First-principles data

With r²SCAN, we obtain for N substituting for Te in Cu2AlTeSe2 (space group Cm) (1 in 6) a substitution energy of 1.2 eV. With revTPSS, we obtain for the neutral point defect Sc_Ni in Ni4ScMg (space group #216) (24 atoms per supercell, pure elements as reference) (remark: doubtful: it includes the strain energy of another functional's geometry) a formation energy of 1.1 eV. With HSE, we obtain for the point defect Zn_Pd in Pd2B (space group #58) (1 of 16 replaced) a density of states within about 0.4 eV of the Fermi level of 0.193 states/eV per atom. With r²SCAN, we obtain for a Rh4Cr(110) slab (space group #87) (film 8.4 angstroms in thickness) (remark: doubtful: a reported test of magnetic order or of stability may not show what is said of it) a net magnetic moment of 0.2 μB per atom. With r2SCAN+SOC, we obtain for the point defect Li_Cu (next to 10 Cu and 2 Rh) in Cu8Rh (space group #139) (1 of 24 replaced) a density of states within about 0.4 eV of the Fermi level of 0.427 states/eV per atom. With r2SCAN+rVV10, we obtain for a SnPd8Pt2(001) slab (space group #12) (film 5.9 angstroms in thickness) a surface energy of 2.4 J/m². With r2SCAN+rVV10, we obtain for the point defect Hf_Ti in Al2CuPtTi2 (space group #187) (1 of 16 replaced) (remark: doubtful: the cells may differ in a second way, such as a distortion that only some of them made, so their differences needn't come from the stated change) a density of states within about 0.4 eV of the Fermi level of 0.657 states/eV per atom. Calculations on an Ir2HfMg(110) slab (space group #225) (film 4.5 angstroms in thickness) with GGA-PBEsol (remark: doubtful) yield a density of states within about 0.2 eV of the Fermi level of 0.372 states/eV per atom. Calculations on KCNSe (space group #14) with HSE yield a calculated smallest direct gap of 4.678 eV. With SG4, we obtain for Pb2GeBr6 (space group #162) a mean electron effective mass of 0.38 electron masses. Calculations on an YSr4Te5(110) slab (space group #87) (film 7.2 angstroms in thickness) with GGA-PBEsol yield a surface energy of 0.5 J/m². Calculations on Cd substituting for Ga in Ta5GaSi2 (space group Fmmm) (1 in 4) with GGA-PBEsol yield a density of states within about 0.4 eV of the Fermi level of 0.321 states/eV per atom. Calculations on the point defect As_Te in HgNaCsTe2 (space group #12) (1 of 12 replaced) with r²SCAN yield a calculated gap between filled and empty levels of 0.594 eV. With BLYP, we obtain for Ba2MgAsSb (space group Cmc21) a hole mass (harmonic mean over directions) of 0.324 m_e. With GW (G0W0 from r2SCAN), we obtain for a sheet of As2Se3 (space group P-3m1) (3 layers) a calculated smallest direct gap of 1.053 eV. In the lab, bulk As2Se3 (phase not stated) shows a smallest direct gap of 2.2 eV (single crystal, optical absorption and photoconduction). With HSE, we obtain for an AuSrSbSe3(010) slab (space group #11) (film 6.0 angstroms in thickness) an ionization potential of 5.1 eV.